Calculated properties

O vacancy near the o-Hf0.5Zr0.5O2(100)/a-SiO2 interface, depth 1.8 Å into o-Hf0.5Zr0.5O2 measured from interface 1, 2 Hf + 1 Zr coordination by DFT (r2SCAN) (remark: one site in one model; one charge is only metastable; the defect moves or rebonds away from this site; the same calculation in HSE06 missed its lab check) → trap energy above the o-Hf0.5Zr0.5O2 valence band maximum, +2/+1 transition 5.08 eV